OsAl intermetallic in Pm$\bar{3}$m, #221, one Ar atom captured by the Os monovacancy, Ar coordinated by 8 Al and 6 Os; r²SCAN; partial charge on argon from Bader analysis -0.28 e; argon atomic volume V from Bader partitioning 15.5 Å3
IrSi (iridium monosilicide) in Pnma, #62, interstitial Ar (Ar$_\text{i}$) diffusion, on the way Ar takes a site of Si and pushes that atom out, at the highest saddle for diffusion in three dimensions, Ar next to 5 Ir and 4 Si, host Si/Ir displaced off the lattice sites; r²SCAN; partial charge on argon from Bader analysis -0.10 e; argon atomic volume V from Bader partitioning 14.6 Å3